Computed values

hafnon (HfSiO$_4$), Ti replacing Hf next to P replacing Si, charge 0, spin 1/2, about C2v symmetry, nucleus: Si with 4 O at 1.63 Å, 3.5 Å from the atom with the most spin, mean of 2 alike / r²SCAN on HSE06 geometries / net spin within the atom's Voronoi cell 0.001 electrons
4H-SiC, Mo replacing Si, 4H polytype, charge -1, spin 3/2, on the quasi-cubic site of Si, about Cs symmetry, nucleus: Si with 4 C at 1.83 to 1.89 Å, 3.12 Å from the atom with the most spin, mean of 2 alike / PBEsol on HSE06 geometries / net spin within the atom's Voronoi cell 0.039 electrons
cubic GaAs, Te replacing As next to an As-on-Ga antisite, charge 0, spin 1/2, about C3v symmetry, nucleus: Ga with 4 As at 2.45 to 2.46 Å, 8.11 Å from the atom with the most spin, mean of 6 alike / PBEsol on HSE06 geometries / net spin within the atom's Voronoi cell 0.007 electrons
tetragonal TiSrO$_3$ [I4/mcm, #140], Tc replacing Ti, charge +2, spin 1/2, about C1 symmetry, nucleus: Tc with 6 O at 1.82 to 1.98 Å, part of the defect and with the most spin / PBEsol on HSE06 geometries (remark: some of the distortion may be the host's own) / net spin within the atom's Voronoi cell 0.591 electrons
monoclinic HfO$_2$ [P2$_1$/c, #14], Nb replacing Hf next to F replacing O, charge -1, spin 1/2, on the O site with 3 Hf at a mean 2.08 Å, about C1 symmetry, nucleus: Hf with 6 O at 2.04 to 2.20 Å and 1 F at 2.22 Å, 3.58 Å from the atom with the most spin / DFT-HSE06 (remark: this charge is never the stable one) / net spin within the atom's Voronoi cell 0.001 electrons / d-projected spin magnetization within the atom's PAW sphere 0.001 electrons
orthorhombic Si$_2$N$_2$O [Cmc2$_1$, #36], Cr replacing Si, charge -2, spin 2, about C1 symmetry, nucleus: Si with 1 O at 1.58 Å and 3 N at 1.74 to 1.75 Å, 2.98 Å from the atom with the most spin / r²SCAN on HSE06 geometries / net spin within the atom's Voronoi cell 0.017 electrons
beta-Ga2O3 [C2/m], Be on Ga's site next to a vacancy of Ga, charge -1, spin 1/2, on the Ga site with 4 O at a mean 1.84 Å and the Ga site with 6 O at a mean 2.00 Å, about C1 symmetry, nucleus: Ga with 5 O at 1.87 to 1.99 Å, part of the defect, 3.3 Å from the atom with the most spin / DD-PBE0 on HSE06 geometries (remark: this charge is never the stable one; the ground state is unsure) / net spin within the atom's Voronoi cell -0.001 electrons
diamond-cubic Ge, substitutional Pt impurity, at the measured lattice, charge -1, spin 1/2, about Cs symmetry, nucleus: Ge with 4 Ge at 2.44 to 2.45 Å, 4.02 Å from the atom with the most spin, mean of 2 alike / PBEsol on HSE06 geometries (remark: not a gapped ground state in this method; sensitive to the k-mesh) / net spin within the atom's Voronoi cell 0.023 electrons